Computed values

| crystal | space group | system | theory | remark | result |
|---|---|---|---|---|---|
| TaWMo2Se8 | Pmm2 | -2.4% biaxial strain in the (010) plane | PBE+D3(BJ) | doubtful | mean density of states in a window of roughly ±0.4 eV centred on EF 0.300 states/eV per atom |
| Mn2FeO3 | P2/m | (001) in-plane biaxial strain of -0.75% | DFT-PBE | - | mean density of states in a window of roughly ±0.4 eV centred on EF 0.678 states/eV per atom; degree of spin polarisation around EF -21.87 %; maximum spin magnetic moment on a single atom 4.373 μ_B; strain energy per atom 0.963 meV atom⁻¹; ⟨σ∥⟩ (tension positive) -1.544 GPa |
| Ni12LiAl3 | P4/mmm | - | DFT-PBE | - | mean density of states in a window of roughly ±0.4 eV centred on EF 0.976 states/eV per atom; degree of spin polarisation around EF -34.81 %; maximum spin magnetic moment on a single atom 0.525 μ_B |
| GaB5N3P3 | P3m1 | - | GFN1-xTB (tight binding) | - | mean density of states in a window of roughly ±0.4 eV centred on EF 0.094 states/eV per atom |
| TaNb2C3 | P-6m2 | - | DFT-PBEsol | - | mean density of states in a window of roughly ±0.4 eV centred on EF 0.423 states/eV per atom |
| WMo6C7 | P-6m2 | under 6 GPa pressure | DFT-PBE | - | mean density of states in a window of roughly ±0.4 eV centred on EF 0.216 states/eV per atom |
| Ta4RuS8 | P-3m1 | (0001) in-plane biaxial strain of -1.5% | LDA+SOC | - | mean density of states in a window of roughly ±0.4 eV centred on EF 0.522 states/eV per atom |
| Sn3Si5C4Ge4 | P3m1 | under 5 GPa pressure | DFT (r2SCAN) | - | mean density of states in a window of roughly ±0.4 eV centred on EF 0.135 states/eV per atom |
| Hf2ZrCN2 | C2/m | C2/m ordered phase | RPBE | - | mean density of states in a window of roughly ±0.4 eV centred on EF 0.243 states/eV per atom |
| MoReS3Se | P3m1 | (0001) in-plane biaxial strain of +3.6%, no out-of-plane cell relaxation | DFT-PBE | doubtful | mean density of states in a window of roughly ±0.4 eV centred on EF 0.469 states/eV per atom; degree of spin polarisation around EF 17.95 % |
| Fe2TiO4 | Fd-3m | - | DFT-PBEsol | - | mean density of states in a window of roughly ±0.4 eV centred on EF 0.467 states/eV per atom; degree of spin polarisation around EF -99.31 %; arithmetic mean of the Voigt and Reuss shear moduli 52.28 GPa; Young's modulus (Voigt–Reuss–Hill average) 143.8 GPa; single-crystal elastic constant C11 260.2 GPa; single-crystal elastic constant C12 158.3 GPa |
| V3ReS8 | Pmm2 | - | DFT-PBE | - | mean density of states in a window of roughly ±0.4 eV centred on EF 0.311 states/eV per atom; degree of spin polarisation around EF -16.97 %; maximum spin magnetic moment on a single atom 0.670 μ_B |